Calculated properties

Na4Mg2Al20O33F2 (space group No. 166)
functional: r²SCAN
density ρ: 3.13 g/cc
atomization energy per atom: 6.06 eV atom⁻¹